formula & space group & theory & remark & volume [Å3/atom] \\
\hline
BiSn₂Cu₇Ag₂ & #156 & SevenNet-l3i5 (machine-learned potential) & doubtful: it relaxed to a cell whose proportions differ from the given one's by over 8% & 16.5 \\